Calculated properties

| Crystal | Symmetry | Case | Functional | Result |
|---|---|---|---|---|
| NiPt | C2/m | - | DFT-r2SCAN | lattice constant a 5.335 Å; lattice constant b 5.335 Å; lattice constant c 7.852 Å |
| trigonal WTaTi | No. 156 | Mn_{Ta} center, 1 out of 9 | DFT-r2SCAN | lattice constant a 4.511 Å; lattice constant c 2.806 Å; mean distance from the doped site to its 14 nearest neighbours 2.917 Å; change in volume per atom -1.836 % |